Computed values

L10 MnIr (space group P4/mmm) by r2SCAN meta-GGA -> shear modulus 151 GPa, Young's modulus 370 GPa
KNaSr4Si4P2N12 (space group P2_1) by DFT (PBEsol) -> net moment 0.00 μB per atom